Simulation summary

Sc2TiSiO7(010) slab (space group Cm), 4.4 Å thick layer / GGA-PBE / surface energy γ 1.29 J m⁻²
Si2CGe(11-20) slab (space group P3m1), 8.6 Å thick layer / GGA-PBE (remark: doubtful: it includes the strain energy of another functional's geometry) / surface energy γ 0.05 J m⁻²
MgBi2O6 (space group P42/mnm), (100) surface, 7.3 Å film / GGA-PBEsol / surface energy γ 1.03 J m⁻²
Mg2HgZn2Te5(11-20) slab (space group R3m), 9.1 Å thick layer / RPBE (remark: doubtful: it includes the strain energy of another functional's geometry) / surface energy γ 0.17 J m⁻²
1T-RhTe2 (space group P-3m1), (10-10) surface, 13.5 Å film / GGA-PBE (remark: doubtful: it includes the strain energy of another functional's geometry) / surface energy γ 0.66 J m⁻²
YSc2N3(010) slab (space group Immm), 9.4 Å thick layer / GGA-PBE / surface energy γ 1.04 J m⁻²
WMoN2 (space group Pmm2), (110) surface, 9.1 Å film / PET-OMAD-S (machine-learned potential) / surface energy γ 1.75 J m⁻²
GaAlO3 (space group R-3), (11-20) surface, 7.3 Å film / GGA-PBEsol / surface energy γ 1.77 J m⁻²
CaCu2Si2(100) slab (space group I4/mmm), 4.1 Å thick layer / GGA-PBE / surface energy γ 1.15 J m⁻²
Fe2PtNi9(0001) slab (space group P-3m1), 6.2 Å thick layer / GGA-PBE / surface energy γ 2.09 J m⁻²
CoAl (space group R-3m), (10-10) surface, 3.9 Å film / GGA-PBE / surface energy γ 1.68 J m⁻²
CGeSi4(100) slab (space group Imm2), 7.2 Å thick layer / DFT-LDA (remark: doubtful: it includes the strain energy of another functional's geometry) / surface energy γ 1.25 J m⁻²
Si3CGe2(11-20) slab (space group P3m1), 7.3 Å thick layer / GGA-PBE (remark: doubtful: it includes the strain energy of another functional's geometry) / surface energy γ 0.55 J m⁻²
digold trioxide(010) slab (space group Fdd2), 6.4 Å thick layer / SevenNet-0 (machine-learned potential) / surface energy γ 0.68 J m⁻²
TiW2CN2 (space group P-6m2), (11-20) surface, 7.2 Å film / GGA-PBEsol / surface energy γ 3.58 J m⁻²
CdZn2S2Se(100) slab (space group Imm2), 4.0 Å thick layer / PBE+D4 (remark: doubtful: it includes the strain energy of another functional's geometry) / surface energy γ 0.46 J m⁻²
Li2F (space group P-3m1), (11-20) surface, 7.2 Å film / DFT-LDA (remark: doubtful: it includes the strain energy of another functional's geometry) / surface energy γ 0.52 J m⁻²
Sn4As3(10-11) slab (space group R-3m), 10.7 Å thick layer / MACE-MPA-0 (machine-learned potential) / surface energy γ 0.39 J m⁻²
bismuth orthovanadate(100) slab (space group P4/nbm), 8.4 Å thick layer / r²SCAN+rVV10 / surface energy γ 0.50 J m⁻²
PdAuSn2 (space group P-3m1), (11-20) surface, 8.3 Å film / DFT-LDA (remark: doubtful: it includes the strain energy of another functional's geometry) / surface energy γ 1.14 J m⁻²
alpha-moly disilicide(100) slab (space group I4/mmm), 4.8 Å thick layer / GGA-PBEsol / surface energy γ 2.87 J m⁻²
sodium yttrium tetrafluoride(11-20) slab (space group R-3m), 3.9 Å thick layer / PET-MAD-S 1.6 (machine-learned potential) / surface energy γ 0.51 J m⁻²
InGa2P3(11-20) slab (space group P3m1), 5.9 Å thick layer / PET-OMat-S (machine-learned potential) / surface energy γ 0.67 J m⁻²
PdAg3(11-20) slab (space group P-6m2), 5.6 Å thick layer / PET-MAD-S 1.6 (machine-learned potential) / surface energy γ 1.25 J m⁻²